Simulation summary

Q: What does HSE06 give for KLi$_{2}$LaI$_{6}$ (R3, #146)?
A: The volume is 39.6 Å³/atom.

Task: estimate the PBEsol result for Ca$_{2}$Ag$_{2}$Ni$_{7}$Au (Pm, #6).
Answer: volume 14.2 Å³/atom

Q: What does r2SCAN+D3(BJ) give for NbMoS$_{4}$ (R3m, #160) (at a pressure of 1.5 GPa)?
A: The volume is 17.9 Å³/atom.

Q: What does CHGNet 0.3.0 (machine-learned potential) give for Rh$_{3}$IrAl$_{4}$ (P4/mmm, #123) (under biaxial strain of -2% in the (110) plane)?
A: The volume is 13.4 Å³/atom.